## GaBN$_2$ [P$\bar{6}$m2]
PET-MAD-S 1.6+D3(BJ) (machine-learned potential) results
bulk modulus B$_0$: 93 GPa

## LuSiO [R-3m]
SevenNet-l3i5 (machine-learned potential) results
volume per atom: 16.0 Å³ per atom